First-principles data

transition-state theory on optB88-vdW//r²SCAN+rVV10 gives the reaction [C2H5O]* + Ru(EtCp)2 → EtCp* + [C2H5O]Ru(EtCp) (Ru(EtCp)2 = bis(ethylcyclopentadienyl)ruthenium) at a full inhibitor layer of ethanol (bound by EtOH → C2H5O* + ½ H2; 5.4 per nm²), less one molecule per cell, on bare (0001) face of cobalt (1.47 nm² cell, gas at 10 Pa) (remark: not checked against measurements; a lower path may exist; from a constrained structure, not a true saddle; the reference layer relaxed to a lower form; with estimated vibrations) a log10 of the rate constant of the reaction from the adsorbed state in s⁻¹ (250 °C) of -23.1. RPBE//rev-vdW-DF2 predicts that the reaction C2H4* + O* → CH2CH* + OH* on Ni(111) (remark: not checked against measurements) has a reaction energy (each species adsorbed separately) of 0.31 eV. ωB97M-V//ωB97X-D3(BJ) predicts that the gas-phase dissociative electron attachment e⁻ + Ru(dmae) → Ru + dmae⁻ (dmae: 2-dimethylaminoethoxo) (remark: not checked against measurements; a ground state's spin is unsure; an atom's spin-orbit lowering may be too small) has a thermochemical threshold energy at 0 K of 1.66 eV. PBE0-D3(BJ) on r²SCAN+rVV10 geometries predicts that one NO molecule in hydrogenated amorphous silicon carbide (SiC:H) with 42% H (modelled as Si40C44H60) (at one cell's bottleneck, centred 1.58 Å from the nearest atom of the undisturbed glass, closest contact N to H 1.41 Å) (remark: not checked against measurements; the glass is a bond-switching model; the search can miss sites where the gas takes an electron or reacts; for the intact gas, which may also react with the glass; what the saddle joins is unconfirmed; the gas is partly an ion, which semilocal DFT favours; the top is approximate, as no saddle converged) has a barrier to permeation (highest point of the easiest path through the glass, relative to the free gas) of 0.74 eV and a barrier to diffusion (highest point of the easiest path through the glass, relative to the lowest site) of 0.96 eV. ωB97X-D3(BJ) predicts that the gas-phase reaction Ru(C2H5)Cp(CO) + Si(OH)(NH2)3 → RuH(OSi(NH2)3)(C2H5)Cp(CO) (second reactant: a molecular model of a silanol on nitride; surface modeled: silicon nitride) has a Hirshfeld charge on the Ru in the first reactant of 0.29 e, a H-O distance (reacting bond in the second reactant) of 0.96 Å and a H-O Mayer bond order (reacting bond in the second reactant) of 0.94. ωB97X-D3(BJ) predicts that gaseous NBr3 (name: nitrogen tribromide) has a N-Br distance (center to ligand) of 1.888 Å and a Br-N-Br angle of 109 degrees. r²SCAN+rVV10 predicts that Hf0.25Zr0.75O2 (monoclinic, P21/c) (stress-free, one quasi-random Zr24Hf8O64 cell) has a mean Born effective charge of Hf of 5.21 e, a mean Born effective charge of Zr of 5.28 e and a mean Born effective charge of O of -2.63 e. transition-state theory on optB88-vdW//r²SCAN+rVV10 gives 3-hexyne adsorbed on methylated amorphous SiO2 (a model of SiOCH), with 2.8 Si-CH3 and 1.4 OH per nm² (1.45 nm² cell) (remark: not checked against measurements; one patch of a glass that a learned potential made; the slab may have a lower form) a Arrhenius activation energy of molecular desorption (250 °C) of 0.83 eV, a log10 of the rate constant of molecular desorption in s⁻¹ (150 °C) of 6.7, a log10 of the rate constant of molecular desorption in s⁻¹ (250 °C) of 8.6, a log10 of the rate constant of molecular desorption in s⁻¹ (350 °C) of 9.9 and a log10 of the rate constant of molecular desorption in s⁻¹ (450 °C) of 10.8.